formula  space group  case  method  result
Al2CuNi  P4/mmm, no. 123  +3% [001] uniaxial strain, lateral dimensions fixed  PET-OMat-S (machine-learned potential)  energy relative to the unstrained cell 5.274 meV/atom; uniaxial stress, positive in tension 4.315 GPa
Nb2AlC MAX phase  P63/mmc  -1% biaxial strain in the (11-20) plane  PET-OMat-S (machine-learned potential)  energy relative to the unstrained cell 3.033 meV/atom; mean in-plane stress, positive in tension -3.333 GPa
CSi5  P-6m2, no. 187  biaxial ε_∥ = +1%, (0001) plane  Tersoff (force field)  energy relative to the unstrained cell 2.357 meV/atom; mean in-plane stress, positive in tension 2.286 GPa
Cd5HgS3Te3  P3m1  +2% biaxial strain in the (11-20) plane  Stillinger-Weber (force field)  energy relative to the unstrained cell 6.320 meV/atom; mean in-plane stress, positive in tension 1.728 GPa
Co5Fe3  Pmm2, no. 25  biaxial ε_∥ = -1.6%, (010) plane  PET-OMat-S (machine-learned potential)  energy relative to the unstrained cell 13.76 meV/atom; mean in-plane stress, positive in tension -14.10 GPa
AlGa2N3  P3m1, no. 156  biaxial ε_∥ = +1.2%, (10-10) plane  PET-OMAD-S (machine-learned potential)  energy relative to the unstrained cell 3.639 meV/atom; mean in-plane stress, positive in tension 4.340 GPa
InGa4AlP6  R3  +2% biaxial strain in the (0001) plane  GFN1-xTB (tight binding)  energy relative to the unstrained cell 8.463 meV/atom; mean in-plane stress, positive in tension 2.870 GPa
MoTa3  P4/mmm, no. 123  (001) biaxial strain, ε_∥ = -2.25%, ε_⊥ = 0  EAM (force field)  energy relative to the unstrained cell 25.51 meV/atom; mean in-plane stress, positive in tension -10.98 GPa
Cd2SSe  P-4m2  +3% biaxial strain in the (001) plane, other dimensions held  PET-OMat-S (machine-learned potential)  energy relative to the unstrained cell 15.19 meV/atom; mean in-plane stress, positive in tension 2.703 GPa
ZnSiN2  P3m1  -1.6% uniaxial strain along [1-100]  DFT (PBEsol)  energy relative to the unstrained cell 2.262 meV/atom; uniaxial stress, positive in tension -4.207 GPa
H2FeO2  -  sheet, +0.5% biaxial strain in its plane  MACE-MPA-0 (machine-learned potential)  energy relative to the unstrained cell 0.226 meV/atom; mean in-plane stress, positive in tension 0.376 N/m
α-quartz silica  P3_221, no. 154  (0001) biaxial strain, ε_∥ = +1%, ε_⊥ = 0  DFT (PBE)  energy relative to the unstrained cell 0.719 meV/atom; mean in-plane stress, positive in tension 0.852 GPa
IrTi3Si4  Pm, no. 6  -2% strain applied along the [001] axis  PET-OMat-S (machine-learned potential)  energy relative to the unstrained cell 1.994 meV/atom; uniaxial stress, positive in tension -2.291 GPa
body-centered cubic molybdenum  -  +1.2% strain applied along the [111] axis  PET-OMAD-S (machine-learned potential)  energy relative to the unstrained cell 1.410 meV/atom; uniaxial stress, positive in tension 2.350 GPa
wurtzite boron nitride  -  biaxial ε_∥ = -1.5%, (0001) plane  DFT (PBE)  energy relative to the unstrained cell 9.408 meV/atom; mean in-plane stress, positive in tension -16.88 GPa
Pd2Cu2InSnBi2  P3m1  +3.38% shear strain between [1-100] and [0001]  PET-OMat-S (machine-learned potential)  energy relative to the unstrained cell 2.257 meV/atom; shear stress 1.047 GPa